DFT results

We ran PET-OMAD-S+D3(BJ) (machine-learned potential) on Li2ZrI6 (R-3) and found that its G_VRH is 13.30 GPa, its Young's modulus (Voigt–Reuss–Hill average) is 32.65 GPa, its C11 is 41.41 GPa, its C12 is 9.79 GPa, its C13 is 9.94 GPa and its C33 is 37.90 GPa.
When AlInGa2O6 (Cm) is calculated with SevenNet-l3i5+D3(BJ) (machine-learned potential), the G_VRH is 43.71 GPa, the Young's modulus (Voigt–Reuss–Hill average) is 107.2 GPa, the highest Γ-point phonon frequency of the simulation cell is 713.8 cm-1, the ΔH_mix relative to InGaO3 (Cmc21) and AlGaO3 (Cmc21) is 30.20 meV/atom and the Poisson's ratio νH in the Hill approximation is 0.227.
We ran PET-OMAD-S+D3(BJ) (machine-learned potential) on SrBe2P2 (P-3m1) and found that its G_VRH is 58.51 GPa, its Young's modulus (Voigt–Reuss–Hill average) is 142.8 GPa, its C11 is 171.9 GPa, its C12 is 31.36 GPa, its C13 is 44.11 GPa and its C33 is 183.4 GPa.
When LiInS2 (R3m) is calculated with PET-OMat-S (machine-learned potential), the G_VRH is 15.17 GPa, the Young's modulus (Voigt–Reuss–Hill average) is 39.31 GPa, the C11 is 69.08 GPa, the C12 is 29.64 GPa, the C13 is 14.34 GPa and the C33 is 45.31 GPa.
We ran MACE-MPA-0 (machine-learned potential) on InGa3BAs5 (R3m) and found that its G_VRH is 28.69 GPa, its Young's modulus (Voigt–Reuss–Hill average) is 74.97 GPa, its C11 is 106.8 GPa, its C12 is 46.58 GPa, its C13 is 36.16 GPa and its C33 is 130.4 GPa.
We ran PET-MAD-S 1.6 (machine-learned potential) on RaB2H6 (R3m) and found that its G_VRH is 7.42 GPa, its Young's modulus (Voigt–Reuss–Hill average) is 20.02 GPa, its C11 is 40.07 GPa, its C12 is 24.69 GPa, its C13 is 18.00 GPa and its C33 is 20.04 GPa.
When MgSiO3 (C2/m) is calculated with PET-OMAD-S (machine-learned potential), the G_VRH is 88.04 GPa, the Young's modulus (Voigt–Reuss–Hill average) is 216.1 GPa, the Poisson's ratio νH in the Hill approximation is 0.228, the longitudinal wave speed cL in a polycrystal is 8.669 km/s, the S-wave velocity of the polycrystalline material is 5.149 km/s and the ΘD (elastic) is 786.9 K. Experiment gives MgSiO3 (enstatite, Pbca) a Debye temperature of 731 K (298 K, from elastic constants, from room-temperature elastic moduli). Experiment gives MgSiO3 (orthorhombic) a shear modulus of 75.67 GPa (single crystal, 298 K, Hill average from single-crystal elastic constants, Brillouin scattering) and a Poisson's ratio of 0.216 (single crystal, 298 K, Hill average from single-crystal elastic constants, Brillouin scattering). Experiment gives MgSiO3 (perovskite, Pnma) a longitudinal speed of sound of 10.94 km/s (298 K, isotropic average) and a transverse speed of sound of 6.49 km/s (298 K, ultrasonic). Experiment gives MgSiO3 (phase not stated) a Young's modulus of 90 GPa (ceramic).
We ran PBEsol on Ge3Si (R3m) and found that its G_VRH is 53.09 GPa, its Young's modulus (Voigt–Reuss–Hill average) is 128.7 GPa, its C11 is 153.0 GPa, its C12 is 39.75 GPa and its C13 is 30.78 GPa.
We ran SevenNet-l3i5 (machine-learned potential) on MnCo4Cd2In (Pmmm) (remark: doubtful: it relaxed to a cell whose proportions differ from the given one's by over 8%) and found that its G_VRH is 34.84 GPa, its Young's modulus (Voigt–Reuss–Hill average) is 95.30 GPa, its Poisson's ratio νH in the Hill approximation is 0.368, its longitudinal wave speed cL in a polycrystal is 4.323 km/s, its S-wave velocity of the polycrystalline material is 1.977 km/s and its ΘD (elastic) is 270.9 K.
We ran PET-OMat-S (machine-learned potential) on Ni2CuAl2 (P3m1) and found that its G_VRH is 51.16 GPa, its Young's modulus (Voigt–Reuss–Hill average) is 136.1 GPa, its C11 is 209.4 GPa, its C12 is 110.7 GPa, its C13 is 76.53 GPa and its C33 is 258.7 GPa.
When Mg3Cd2ZnS6 (P3m1) is calculated with PET-OMat-S+D3(BJ) (machine-learned potential), the G_VRH is 18.12 GPa, the Young's modulus (Voigt–Reuss–Hill average) is 49.46 GPa, the C11 is 85.16 GPa, the C12 is 50.96 GPa, the C13 is 44.96 GPa and the C33 is 96.21 GPa.
When CdPbTe2 (R-3m) is calculated with PET-OMAD-S (machine-learned potential), the G_VRH is 21.13 GPa, the Young's modulus (Voigt–Reuss–Hill average) is 54.75 GPa, the C11 is 71.15 GPa, the C12 is 32.32 GPa, the C13 is 31.45 GPa and the C33 is 69.47 GPa.
When B4As3P (Cm) is calculated with r2SCAN, the G_VRH is 146.5 GPa, the Young's modulus (Voigt–Reuss–Hill average) is 331.1 GPa, the highest Γ-point phonon frequency of the simulation cell is 748.5 cm-1, the ΔH_mix relative to BP (P63mc) and BAs (P63mc) is 13.22 meV/atom, the Poisson's ratio νH in the Hill approximation is 0.130 and the empirical Vickers hardness estimate is 22.12 GPa.
We ran PET-OMAD-S (machine-learned potential) on TiNbCu2Si4 (P4mm) and found that its G_VRH is 86.36 GPa, its Young's modulus (Voigt–Reuss–Hill average) is 215.7 GPa, its C11 is 235.8 GPa, its C12 is 129.1 GPa, its C13 is 91.63 GPa and its C33 is 204.2 GPa.
We ran PET-OMAD-S (machine-learned potential) on Ga5AlAs4Bi2 (P3m1) and found that its G_VRH is 22.62 GPa, its Young's modulus (Voigt–Reuss–Hill average) is 59.52 GPa, its C11 is 84.84 GPa, its C12 is 40.41 GPa, its C13 is 31.67 GPa and its C33 is 107.5 GPa.
We ran SevenNet-l3i5 (machine-learned potential) on Hf3TiZn4 (Im-3m) and found that its G_VRH is 28.36 GPa, its Young's modulus (Voigt–Reuss–Hill average) is 78.81 GPa, its highest Γ-point phonon frequency of the simulation cell is 213.8 cm-1, its Poisson's ratio νH in the Hill approximation is 0.389, its longitudinal wave speed cL in a polycrystal is 3.955 km/s and its S-wave velocity of the polycrystalline material is 1.684 km/s.